Calculated properties

## Ta₂ZnO₆ in R3, No. 146
DFT-r2SCAN results
bulk modulus K: 157 GPa

## V₇CrBa₁₆F₄₈ in P-1, No. 2
r²SCAN+U results
bulk modulus K: 40 GPa